Computed values

## SrIrO3 (space group Cmcm)
PBE results
ΔE_f: -1.63 eV per atom

## B2 LiAg
PBE+D3 results
remark: doubtful: it includes the strain energy of another functional's geometry
ΔE_f: -0.22 eV per atom

## Hf2Si (dihafnium silicide) (space group I4/mcm)
WC results
remark: doubtful: it includes the strain energy of another functional's geometry
ΔE_f: -0.79 eV per atom
measured: formation enthalpy = -190 kJ/mol (298 K)

## Fe4Co6MnPdNi4 (space group Fmmm)
PBEsol results
ΔE_f: 0.02 eV per atom

## GeSb2S2Te2 (space group R3m)
rVV10 results
ΔE_f: -0.20 eV per atom

## H2NiSO5 (space group C2/c)
PBE results
ΔE_f: -1.14 eV per atom

## ordered Cs0.25Na0.75 (space group P4/mmm)
PBE+D3(BJ) results
ΔE_f: 0.06 eV per atom

## Ta2O5 (space group Pmmn)
PBEsol results
ΔE_f: -2.85 eV per atom
measured: Ta2O5 (phase not stated): formation enthalpy = -2027 kJ/mol

## ordered VWS3.5Se0.5 (space group Pm)
PBE+D3(BJ) results
ΔE_f: -0.92 eV per atom

## Pd2InSb (space group Pmn21)
PBEsol results
ΔE_f: -0.49 eV per atom

## ordered PtS0.5SeTe0.5 (space group Pm)
PBE+D3(BJ) results
ΔE_f: -0.38 eV per atom

## Ta3WGe4Si4 (space group Cm)
PBEsol results
ΔE_f: -0.35 eV per atom